With HSE06 + a hydrogenic model with r2SCAN's band mass, we obtain for Au in an interstitial position in hawleyite (cadmium(II) sulfide) (remark: a lower state may be missing; spin-orbit coupling matters here, and is left out; less sure for a partly filled d or f shell; this method missed its lab check) an E(+/0) - E_VBM of 2.08 eV and an E_CBM - E(+/0) of 0.03 eV.

Calculations on the band of the antisymmetric Ru-C stretch of CH bonded to two C and Ru (mixed with the skeletal bend at CH bonded to two C and Ru; 2 modes per cell) at the reacting site after the step RuCp2 → Ru(C5H5)* + C5H5* on clean Rh(111) surface (1.0 nm² surface cell) with rev-vdW-DF2 (remark: not checked against measurements; the product may have lower forms) yield an IR intensity per cell with the field normal to the surface of 0.0 km/mol.

Calculations on the surface reaction CH₄(ads) → CH₃(ads) + H(ads) on Al/Co-terminated CoAl(110) initially covered with Al(CH₃) at 6.6 per nm² (supercell area of 0.91 nm²) with harmonic transition-state theory on RPBE//rev-vdW-DF2 (remark: the barrier may be too high, as the path starts above the reactants' lowest state) yield a log₁₀ of the forward rate constant k_f (s⁻¹) at 200 °C of -10.9, a log₁₀ of the forward rate constant k_f (s⁻¹) at 300 °C of -7.2, a log₁₀ of the forward rate constant k_f (s⁻¹) at 400 °C of -4.7 and a log10(s_r) at 300 °C, with s_r the reactive sticking coefficient without blocking by the layer of -20.2.

With r2SCAN on HSE06 geometries, we obtain for Sn replacing Si complexed with Cu in an interstitial position in quartz (silicon dioxide) (P3₂21) (charge 0, spin 1/2, about C1 symmetry, nucleus: O with 1 Si at 1.61 Å, 1 Cu at 1.97 Å and 1 Sn at 2.10 Å, 2.1 Å from the atom with the most spin) (remark: this charge is never the stable one) a net spin within the atom's Voronoi cell of 0.009 electrons.

With r2SCAN-D4/SMD//B3LYP-D4, we obtain for the aqueous cleavage of the Sn-O bond of Sn(CH3)2(OH)-OSn(OH)2CH3 (a cluster model of a tin-oxo resist) by F⁻ (3 further explicit waters, etchant at 1 mol/L, a path on which the metal first binds the new group) (remark: this method missed its lab check; includes the metal's uptake of water; the metal may hold too few waters; forms with a further bridge, which can be much lower, were left out) a G_rel of the reactant complex (RC) at 25 °C, with the infinitely separated reactants set to zero of 0.6 kJ/mol, a Gibbs free energy of the first transition state (Sn-F bond formation and Sn-O bond cleavage) relative to the separated reactants at 25 °C of 9.3 kJ/mol, a G(intermediate) − G(separated reactants) at 25 °C (bond intact, new non-aqua ligand on the metal) of -16.3 kJ/mol and a Gibbs free energy of the product complex relative to the separated reactants at 25 °C of -1.4 kJ/mol.

Calculations on diffusion of interstitial Mn in rutile stannic oxide (path: the lowest for long-range travel along one line, charge +2) with DD-r2SCAN (remark: the supercell may bias an open shell's anisotropy; not checked against measurements) yield a ∂E_m/∂ε_biax in the (001) plane, tensile strain positive of -8 meV/% and a change in migration barrier per unit tensile strain, uniaxial stress along [100] of -2 meV/%.

With PBEsol ΔSCF on r2SCAN+rVV10 geometries, we obtain for an O atom (bonded to C, and to 2 In of the surface) of intact adsorbed HCOOH on bixbyite In₂O₃ exposing an adsorbate-free (111) plane (surface concentration Γ = 0.56 nm⁻²) (remark: at best metastable, as a reacted form is lower; a bond of the surface opens) an O 1s BE (vs. E_vac of the adsorbate-free surface, one-point calibration to experiment) of 536.01 eV and an O 1s chemical shift referenced to the substrate's own O 1s line of 0.90 eV.

With RPBE on r2SCAN geometries, we obtain for Ti diffusion by exchange with a vacancy in HfC (hafnium monocarbide) (Fm3̄m) (on the Hf sublattice, in a pair with one Hf vacancy) (remark: the same calculation in r2SCAN missed its lab check; a lower path may be missing) a Q at fixed vacancy concentration of 4.75 eV.

With r2SCAN+rVV10//rev-vdW-DF2, we obtain for SiHCl3 adsorbed on Si-terminated ZrSi2(021) (axes c < a < b) (remark: the same calculation in rev-vdW-DF2 missed its lab check on binding energies) a ΔG_ads (harmonic approximation, 200 °C, 10 Pa) of 0.79 eV, a ΔG_ads (harmonic approximation, 300 °C, 10 Pa) of 1.02 eV and a ΔG_ads (harmonic approximation, 400 °C, 10 Pa) of 1.25 eV.

Calculations on a vacancy on the C sublattice complexed with H in an interstitial position in 4H-carborundum (C site with quasi-cubic stacking, spin magnetic moments of 1 μB in the +2 charge state and 0 μB in the +1 charge state, with the +2 state in a metastable atomic configuration) with DD-r2SCAN (remark: one charge is never the lowest (negative U)) yield a mass-weighted lattice relaxation ΔQ between the +2 and +1 charge states of 1.95 amu^½ Å and a maximum displacement of any atom between the q = +2 and q = +1 geometries of 0.29 Å.

Calculations on the dissociation of adsorbed CH₃CHCH₂ into adsorbed CH₂CHCH₂ and adsorbed H on the Si-terminated (011) surface of IrSi (b < a < c setting) precovered with 15.3 Si per nm² (supercell area of 1.57 nm²) with r2SCAN+rVV10//rev-vdW-DF2 (remark: the same calculation in rev-vdW-DF2 missed its lab check on clean surfaces' barriers; the surface itself rearranges; an adsorbed state may be short-lived; the barrier may be too high, as the path starts above the reactants' lowest state; the layer is metastable) yield a reverse reaction barrier with respect to separately adsorbed products of 1.90 eV.

Calculations on an O atom (bonded to 4 In at 2.15 to 2.29 Å) in amorphous In-Zn oxide (In:Zn = 5:1) (defect-free, quenched sample 4) with r2SCAN (remark: such values missed their lab check; a learned potential made the glass) yield a ¹⁷O QCC (C_Q) of 0.94 MHz and an electric-field-gradient (EFG) asymmetry η of 0.70.

With rev-vdW-DF2, we obtain for *SiH₂OCH(CH₃)₂ → *SiHOCH(CH₃)₂ + *H on the Si/Ti-terminated Ti₅Si₃(0001) facet (remark: the program warned about an electronic state; the barrier may be too low, as DFT didn't follow the whole path) a length of the breaking Si-H bond in the transition state of 1.80 Å, a TS imaginary mode frequency with a frozen slab (absolute value) of 560 1/cm, a net adsorbate charge at the transition state from Bader analysis of -0.97 e and a zero-point energy correction to the forward activation energy of -0.08 eV.

With PBEsol, we obtain for Zn solute substituting for Ag at the edge dislocation with Burgers vector 1/2⟨110⟩ in Ag (elemental silver) (Fm3̄m) (b = 1/2⟨110⟩, line direction ⟨112⟩, slip plane (111), defect spacing of 9.9 Å along the line) (remark: the same calculation in r2SCAN missed its lab check) a segregation energy to the dislocation, sign chosen so that positive means attraction of 0.13 eV.

Calculations on the complexation equilibrium [Ba(H₂O)₉]²⁺ + H₃SiO₄⁻ ⇌ [Ba(H₃SiO₄)(H₂O)₈]⁺ + H₂O in water (ligand, in any protonation state: silicate) with ωB97M-V/SMD//B3LYP-D4 with 12 explicit outer waters (remark: this method missed its lab check; the method's mean absolute error on like measurements is 2.5 log units) yield a log K for binding at 25 °C of -5.3 and a standard Gibbs energy of reaction (Δ_rG°) at 25 °C of 30.4 kJ/mol.

With PBEsol on r2SCAN geometries, we obtain for antimony impurity atoms dissolved in Nb₂N (niobium subnitride) (P3̄1m) (Δμ_i ≤ 0 and vacancy E_f ≥ 0 as the only bounds on the rich limits, no limits from other compounds) (remark: the same calculation in r2SCAN missed its lab check; this route is in doubt) a Q (V_Nb mechanism, equilibrium, Nb-rich, from the most stable site) of 5.83 eV and an activation energy for Nb-vacancy-mediated diffusion at equilibrium under N-rich conditions, referenced to the most stable site of 4.23 eV.

With TASK, we obtain for a three-N-backbonded Ga dangling bond plus NH₂ near the interface between SiO₂ and the polar faces of Al₀.₂₅Ga₀.₇₅N (in the Al₀.₂₅Ga₀.₇₅N layer, 0.6 Å from its metal-polar (0001) boundary with SiO₂ (interface 1)) (remark: one site in one model; one charge is only metastable; a lower structure may be missing; the passivant also bonds to other atoms; its depth differs with its charge; the same calculation in HSE06 missed its lab check) an energy of the +1/0 transition level relative to the valence-band edge of Al₀.₂₅Ga₀.₇₅N of -0.06 eV.

Calculations on a MoO₂I surface species on tetragonal MoSi₂(110) with Mo and Si in the outermost layer with detailed balance with unit sticking on RPBE//rev-vdW-DF2 (remark: the same calculation in rev-vdW-DF2 missed its lab check on binding energies) yield a log10(k_des/s⁻¹) at 200 °C of -15.8, a log10(k_des/s⁻¹) at 300 °C of -9.8 and a log10(k_des/s⁻¹) at 400 °C of -5.6.

With PBEsol ΔSCF on r2SCAN+rVV10 geometries, we obtain for an O atom (bonded to C and Si; one of 2 alike) of intact adsorbed Si(OEt)4 on bare NiSi(010), in the setting Pnma, whose b is the shortest axis (coverage 0.44 per nm²) (remark: not checked against measurements; the thin slab distorts; the surface is metastable, as it has a lower form) a core-level O 1s binding-energy shift (relative to O bonded to C and Si in gaseous Si(OEt)4, after adding the adsorbate-free surface's work function) of 0.87 eV.

Calculations on Ta replacing Zr in rocksalt zirconium mononitride (Fm3̄m) with RPBE (remark: not checked against measurements) yield a trace of the relaxation volume tensor of -3.3 Å³, a rate of change of formation energy with (001) in-plane biaxial tensile strain of 76 meV/% and a slope of defect formation energy vs. axial tensile strain, uniaxial stress in the [100] direction of 31 meV/%.

Calculations on a Si vacancy with added H near the interface of nitrided SiO2 on 4H-SiC(11-20) (2.2 Å into the 4H-SiC from interface 1) with HSE06 (remark: one site in one model; the passivant doesn't stay bonded at the defect; the defect moves or rebonds away from this site; its depth differs with its charge; this method missed its lab check) yield an isotropic C1̄3 hyperfine parameter of the atom with the largest spin population, charge +2 of 273.7 MHz.

Calculations on the aqueous cleavage of the Si-Ge bond of SiH-Ge at a corner of a ten-atom cage cut from silicon and capped with H, as on a (111) face, with Si elsewhere (a cluster model of SiGe) by water (associative pathway in pure water, 3 extra explicit H2O) with LC-ωPBE-D3(BJ)/SMD//B3LYP-D4 (remark: this method missed its lab check; the change with temperature is unreliable; rough, as its top isn't a saddle; ωB97M-V's barriers for Ge and SiGe are far above those from measured etch rates) yield a log₁₀(k_TST/s⁻¹) per bond (pure H₂O, 80 °C) of -9.1 and a log₁₀(k_TST/s⁻¹) per bond (pure H₂O, 160 °C) of -6.4.

Calculations on an unsupported 1.24-nm-thick nanosheet with (111) faces, made of TiSi₂ (titanium disilicide) (Fddd) (a < b < c setting, 20 atomic layers, Si-terminated on both faces with the cut 0.28 Å above the next Si layer, ordered N adlayer of 4.4 atoms/nm² on the top face, 300 K, current along [11̄0]) with RPBE on rescaled r2SCAN geometries (remark: not checked against measurements) yield a ballistic conductance per unit width at E − E_F = -0.2 eV of 7.01 G₀/nm, a ballistic conductance per unit width at E − E_F = -0.1 eV of 6.77 G₀/nm, a ballistic conductance per unit width at E − E_F = +0.1 eV of 6.08 G₀/nm and a ballistic conductance per unit width at E − E_F = +0.2 eV of 5.91 G₀/nm.

Calculations on O in an interstitial position complexed with a vacancy on the Si sublattice in CaSi₂ (calcium disilicide) (R3̄m) (6c-site Si vacancy, first neighbor Si at 2.38 Å) with RPBE + defect scattering theory (remark: not checked against measurements) yield an orientationally averaged specific residual resistivity (dilute limit) of 92.4 μΩ cm per at.%.

Calculations on IrO2 (P42/mnm) (rutile-type structure, in shear on (110) along [001], other stresses relaxed) with r2SCAN yield a τ_true at shear strain γ = 21% of 22.9 GPa, a τ_true at shear strain γ = 24.5% of 26.1 GPa and a τ_true at shear strain γ = 28% of 29.0 GPa.

Calculations on a near-interface V_Ga for SiO₂ on polar-face GaN (6.0-Å depth in GaN relative to interface 1, (0001) (Ga-polar) GaN face adjoining SiO₂, bonded to 4 N atoms) with TASK (remark: one site in one model; a metastable level in HSE06; the defect moves or rebonds away from this site; the same calculation in HSE06 missed its lab check) yield an energy of the +2/+1 transition level relative to the valence-band edge of GaN of 0.56 eV.

With rev-vdW-DF2//r2SCAN+rVV10, we obtain for the etch reaction CoF2(s) + 2 Hhfac(g) → Co(hfac)2(g) + 2 HF(g) of CoF₂ (bulk) (P42/mnm) (remark: only r2SCAN+rVV10 has a lab check's verdict; another spin state is close in energy) a net reaction energy per atom removed of 0.81 eV.

Calculations on the reaction IrCp(CO)2* → IrCp(CO)* + CO* on Ir(211) precovered with 5.5 H per nm² (supercell area of 1.82 nm²) with optB88-vdW//rev-vdW-DF2 (remark: the same calculation in rev-vdW-DF2 missed its lab check on clean surfaces' barriers) yield an E_a,app (from the gas-phase reactant) of -3.35 eV and a transition-state energy relative to that on the clean surface, both referenced to the gas phase of 1.31 eV.

Calculations on the reaction In(CH3)3(g) + NH2* → NH(In(CH3)2)* + CH4(g) (exchange with a surface group; the two bonds swap partners) at a surface In atom on otherwise clean (101̄0)-oriented InN surface (next to an H-covered N atom, in-plane cell area 1.61 nm²) with RPBE//r2SCAN+rVV10 (remark: not checked against measurements; other bonds change too; the surface rearranged as it relaxed) yield an E(separated products) − E(separated reactants) of -0.89 eV, an E(adsorbed products) − E(separated reactants), before desorption of -0.79 eV and a desorption energy of the volatile product of -0.10 eV.

With PBEsol, we obtain for a 2-atom Sn cluster on bare RuAl(110) (lowest form found, unreacted with the surface) (remark: the same calculation in r2SCAN+rVV10 missed its lab check; the program warned about an electronic state) a per-atom atomization energy of the supported cluster, to free atoms and the bare surface of 4.70 eV.

Calculations on the protolysis reaction PtF₆(g) + CH₃CH(CH₃)OH(g) → Pt(CH₃CH(CH₃)O)F₅(g) + HF(g) with ωB97X-D3(BJ) (remark: a species has a lower, rearranged form) yield a length of the newly formed Pt–O bond in the first product of 2.00 Å, a Mayer bond order of the first product's new platinum–oxygen bond of 0.60 and a Hirshfeld charge q(Pt) in the first product of 0.90 e.

Calculations on the reaction MoF₅* + SiCl₃* → MoF₄* + SiCl₃F* on the Si-terminated Mo₅Si₃(110) surface with harmonic transition-state theory on rev-vdW-DF2 (remark: this method missed its lab check on barriers; a much lower path may exist; further bonds break past the saddle) yield a lg(k_f/s⁻¹) at 200 °C, site-normalised, unit coverages of -3.1, a lg(k_f/s⁻¹) at 300 °C, site-normalised, unit coverages of -0.3, a lg(k_f/s⁻¹) at 400 °C, site-normalised, unit coverages of 1.7 and a log10 of the backward rate constant in site⁻¹ s⁻¹ at 300 °C and unit coverages of 3.2.